When trigonal Ti4ON (#164) is calculated with DFT-r2SCAN, the bulk modulus is 196 GPa.

We ran r2SCAN+rVV10 on monoclinic Cu2CdSnTe3S (#8) and found that its bulk modulus is 56 GPa.

When the H_{i} defect in monoclinic BaTi2O5 (#5) is calculated with r2SCAN, against HSE06's band edges, the defect's donor level, below the conduction-band bottom is 0.20 eV, the defect's deepest level, from the nearer band edge is 0.20 eV and the formation energy of interstitial H⁺ at the valence-band top, from H2 gas is -2.09 eV.

We ran DFT-r2SCAN on trigonal SnB6 (#156) and found that its formation energy is 0.08 eV per atom.